With r²SCAN, we obtain for CaPdPtGa2 (P4/nmm) a principal component of the electric field gradient at the platinum site of -7.95 ×10²¹ V/m² and a Pt quadrupolar asymmetry parameter η$_Q$ of 0.00.
Calculations on MgMnSc$_2$O$_6$ (R$\bar{3}$) with r2SCAN + spin-orbit coupling yield a m$_{orb}$(Mn) for M ∥ c of -0.014 μB and an orbital moment of Mn for a-axis magnetisation of -0.014 μB.
Calculations on CsAuBr2 (R-3m) with r2SCAN+rVV10 yield a principal component of the electric field gradient at the gold site of -38.4 ×10²¹ V/m² and an Au quadrupolar asymmetry parameter η$_Q$ of 0.00.
Calculations on Pd$_4$Pt$_4$Te (I4/mmm) with r²SCAN yield a Pd quadrupolar asymmetry parameter η$_Q$ of 0.23, a principal component of the electric field gradient at the platinum site of 9.37 ×10²¹ V/m² and a Pt quadrupolar asymmetry parameter η$_Q$ of 0.31.
Calculations on an O vacancy (V$_\text{O}$) in Ca$_4$NiO$_6$ (R$\bar{3}$c) with r2SCAN with HSE06 band edges yield a number of unpaired electrons (q = 0) of 2.
With r²SCAN, we obtain for the 193Ir Mössbauer spectrum of Y$_2$Ir$_2$Sn (Immm) an electric quadrupole splitting at the iridium nucleus of 3.97 mm/s, a principal component of the electric field gradient at the iridium site of 23.2 ×10²¹ V/m² and an Ir quadrupolar asymmetry parameter η$_Q$ of 0.83.
With r²SCAN, we obtain for strontium sulfate (SrSO$_4$) (P6$_4$22) (T = 300 K) a percentage contribution of four-phonon processes to the scattering of heat-carrying phonons of 9 and a Wigner coherence term as a percentage of total κ$_L$ of 9.
With r2SCAN+rVV10 shifted to the HSE06 gap, we obtain for C9H13CuN4S4 (P-1) a direct-transition absorption onset at α = 10 × 10⁴ cm⁻¹ of 2.95 eV and an absorption coefficient at 589 nm from direct transitions of 5.5 per μm.